Simulation summary

Calculations on K2P2S6 (Immm) with r2SCAN+SOC yield a undoped Seebeck coefficient (900 K) of -90 μV/K.

Calculations on orthorhombic TaCo2B4 (Immm) with DFT (r2SCAN) yield a rms displacement at 298 K (Ta, a) of 0.040 Å, a rms displacement at 298 K (Ta, b) of 0.040 Å, a rms displacement at 298 K (Ta, c) of 0.043 Å, a rms displacement at 298 K (Co, a) of 0.059 Å, a rms displacement at 298 K (Co, b) of 0.055 Å and a rms displacement at 298 K (Co, c) of 0.047 Å.

With r2SCAN+SOC, we obtain for electrons in Ca3ZnO4 (Pmn21) a Seebeck coefficient at 600 K (doping 1e+18 per cm³) of -474 μV/K, a Seebeck coefficient at 600 K (doping 1e+19 per cm³) of -279 μV/K and a Seebeck coefficient at 600 K (doping 1e+20 per cm³) of -111 μV/K.

Calculations on Ti2FePtSb2 (I-42d) (at 300 K) with DFT (r2SCAN) yield a frequency below which heat is carried (50%) of 56 cm-1 and a frequency below which heat is carried (90%) of 138 cm-1.

With r2SCAN+SOC, we obtain for positive charge carriers (holes) in monoclinic BaAs3 (C2/m) (remark: The undoped crystal's own electrons and holes change the coefficient by 10 μV/K or more up to 10²⁰ per cm³ at 300 K, up to 10²⁰ at 600 K and up to 10²⁰ at 900 K, and the second set's often at heavier doping and lower temperature too. Those values, of which some even have their sign reversed, hang on the overlap, and on giving electrons and holes the same relaxation time. r2SCAN can close a real gap) a highest power factor over relaxation time (300 K) of 2.6 ×10¹⁰ W/(m K² s), a highest power factor over relaxation time (600 K) of 6.2 ×10¹⁰ W/(m K² s) and a highest power factor over relaxation time (900 K) of 8.4 ×10¹⁰ W/(m K² s).

With r2SCAN+rVV10, we obtain for rhombohedral K3Tl5Br8 (R-3m) a mean on site force constant (K) of 32 N/m, a mean on site force constant (Tl) of 25 N/m and a mean on site force constant (Br) of 28 N/m.

Calculations on electrons as charge carriers in orthorhombic ZnInAlO4 (Cmcm) with HSE06+SOC yield a Seebeck coefficient at 300 K (doping 1e+18 per cm³) of -336 μV/K, a Seebeck coefficient at 300 K (doping 1e+19 per cm³) of -154 μV/K and a Seebeck coefficient at 300 K (doping 1e+20 per cm³) of -42 μV/K.

With r2SCAN+SOC, we obtain for electrons as charge carriers in rhombohedral cadmium chloride (R-3m) a Seebeck coefficient at 300 K (doping 1e+18 per cm³) of -371 μV/K, a Seebeck coefficient at 300 K (doping 1e+19 per cm³) of -184 μV/K and a Seebeck coefficient at 300 K (doping 1e+20 per cm³) of -54 μV/K.